First-principles data

According to r²SCAN+rVV10, the band of the Si-H stretch of SiH2 bonded to Cl and Ge (2 modes per cell) at the reacting site after the step SiH2Cl2(g) → SiH2Cl* + Cl* (at neighbouring atoms of two dimers in one row (bare Ge and bare Ge)) on otherwise H-covered Si(001)-2×1 (2.4 nm² cell) (remark: the product may have lower forms) has a lowest harmonic frequency in the band of 2188 1/cm, a highest harmonic normal-mode frequency within the band of 2217 1/cm, a harmonic IR band position for out-of-plane polarization of 2216 1/cm and an ω_harm (E ∥ surface) of 2193 1/cm. According to r²SCAN+rVV10, the band of the umbrella of CH3 bonded to O (mixed with the antisymmetric deformation of CH3 bonded to O; 3 modes per cell) at the reacting site after the step O-H* + Si(nPr)(OMe)3 → O-Si(nPr)(OMe)2* + MeOH on (101)-oriented alpha-cristobalite SiO2 with 4.9 Q3 Si-OH surface sites per nm² (in-plane cell area of 1.6 nm²) (remark: such values missed their lab check in r2SCAN+rVV10; the product may have lower forms) has a lowest harmonic frequency in the band of 1471 1/cm and a highest harmonic normal-mode frequency within the band of 1482 1/cm. At the r²SCAN+rVV10 level, the band of the scissor of NH2 bonded to Si (3 modes per cell) at the reacting site after the step N-H* + Hf(NEtMe)4 → N-Hf(NEtMe)3* + HNEtMe on β-Si3N4(0001) with NH2 and NH coverages of 6.0 and 6.0 nm⁻² (in-plane cell area of 1.5 nm²) (remark: such values missed their lab check in r2SCAN+rVV10; the product may have lower forms) shows a lowest harmonic frequency in the band of 1534 1/cm and a highest harmonic normal-mode frequency within the band of 1558 1/cm.